1. monoclinic ScLuSiO5 (C2/c, #15): HSE06 theoretical band gap 6.2 eV